Computed values

* VMo3S6Se2 (space group Pm), neutral vacant selenium site (Va_{Se}) (next to 1 Mo and 2 V), 24-atom supercell, elemental reference states: rVV10 formation energy 1.9 eV
* Fe2Cr3MgO8 (space group R3m), neutral vacant iron site (Va_{Fe}) (6-fold site), 28-atom supercell, elemental reference states: DFT (PBEsol) formation energy 0.3 eV
* CeSrN2 (space group R-3m), neutral vacant strontium site (Va_{Sr}), 28-atom supercell, elemental reference states: GAM (remark: doubtful: it includes the strain energy of another functional's geometry) formation energy 2.9 eV
* Fr2MoCl6 (space group Fm-3m), neutral Fr vacancy, 36-atom cell, from the pure elements: DFT (r2SCAN) (remark: doubtful: the cells may differ in a second way, such as a distortion that only some of them made, so their differences needn't come from the stated change) formation energy 4.3 eV
* LaCaAsSe (space group R3m), neutral vacant calcium site (Va_{Ca}), 28-atom supercell, elemental reference states: DFT (PBEsol) formation energy 5.5 eV
* Sn3Pb4S6Se (space group Cm), neutral vacant lead site (Va_{Pb}) (site 1 of 4), 42-atom supercell, elemental reference states: DFT (r2SCAN) (remark: doubtful) formation energy 1.3 eV
* NaLi2BiBr6 (space group R3), neutral Na vacancy, 40-atom cell, from the pure elements: hybrid DFT (HSE06) (remark: doubtful: it includes the strain energy of another functional's geometry) formation energy 4.6 eV
* HfYGe (space group P4/nmm), neutral vacant yttrium site (Va_{Y}), 24-atom supercell, elemental reference states: r2SCAN+SOC (remark: doubtful: it includes the strain energy of another functional's geometry) formation energy 3.7 eV
* BiSb5SeTe8 (space group P1), neutral vacant tellurium site (Va_{Te}) (site 3 of 8), 30-atom supercell, elemental reference states: DFT-LDA (remark: doubtful: it includes the strain energy of another functional's geometry) formation energy 1.9 eV
* In2PSb (space group P1), neutral P vacancy (site 1 of 2), 36-atom cell, from the pure elements: DFT (r2SCAN) (remark: doubtful) formation energy 2.1 eV
* Zn2Cd2Mg3O7 (space group Cm), neutral cadmium-on-zinc antisite defect (Cd_{Zn}) (site 2 of 2), 42-atom supercell, elemental reference states: DFT-LDA (remark: doubtful: it includes the strain energy of another functional's geometry) formation energy 0.9 eV
* Cr2VScO6 (space group R3), neutral hydrogen interstitial (H_{i}), 40-atom supercell, elemental reference states: r2SCAN+rVV10 (remark: doubtful: it includes the strain energy of another functional's geometry) formation energy 0.4 eV
* BiK3O4 (space group P-1), neutral vacant oxygen site (Va_{O}) (site 1 of 4), 32-atom supercell, elemental reference states: hybrid DFT (HSE06) formation energy 1.4 eV
* CdZnSiO4 (space group Cm), neutral Cd vacancy (6-fold site), 28-atom cell, from the pure elements: DFT (PBEsol) (remark: doubtful: a reported test of magnetic order or of stability may not show what is said of it) formation energy 3.4 eV
* Ir4CuGa3 (space group I4/mmm), neutral Cu-on-Ga antisite (8-fold site), 32-atom cell, from the pure elements: DFT (PBEsol) formation energy 1.7 eV
* BeSrAsH (space group P4/nmm), neutral vacant hydrogen site (Va_{H}), 32-atom supercell, elemental reference states: MACE-MPA-0 (machine-learned potential) formation energy 0.9 eV
* Ga4AuPd3Ca2 (space group P-4m2), neutral palladium-on-gallium antisite defect (Pd_{Ga}) (site 3 of 3), 30-atom supercell, elemental reference states: hybrid DFT (HSE06) (remark: doubtful: it includes the strain energy of another functional's geometry) formation energy 0.3 eV
* ordered In0.875Ga0.125As0.875Sb0.125 (space group Cm), neutral vacant arsenic site (Va_{As}) (site 4 of 5), 32-atom supercell, elemental reference states: hybrid DFT (HSE06) (remark: doubtful: it includes the strain energy of another functional's geometry) formation energy 2.9 eV
* Sr2Pt4Ga3Sn (space group P-4m2), neutral Sn-on-Pt antisite (site 3 of 3), 30-atom cell, from the pure elements: hybrid DFT (HSE06) (remark: doubtful: it includes the strain energy of another functional's geometry) formation energy 1.7 eV
* PdTa2C (space group R-3m), neutral vacant tantalum site (Va_{Ta}), 28-atom supercell, elemental reference states: DFT (PBEsol) formation energy 3.4 eV
* Ta3W3Mo (space group Cm), neutral Mo vacancy, 28-atom cell, from the pure elements: BEEF-vdW (remark: doubtful: it includes the strain energy of another functional's geometry) formation energy 3.8 eV
* PdCs2H2 (space group Pnnm), neutral vacant palladium site (Va_{Pd}), 30-atom supercell, elemental reference states: mBEEF (remark: doubtful: it includes the strain energy of another functional's geometry) formation energy 1.0 eV
* In5MgSe8 (space group I-4m2), neutral carbon interstitial (C_{i}), 28-atom supercell, elemental reference states: PET-MAD-S 1.6 (machine-learned potential) formation energy 4.2 eV
* AlPtTcTi (space group F-43m), neutral titanium-on-aluminum antisite defect (Ti_{Al}), 32-atom supercell, elemental reference states: hybrid DFT (HSE06) (remark: doubtful: it includes the strain energy of another functional's geometry) formation energy 0.9 eV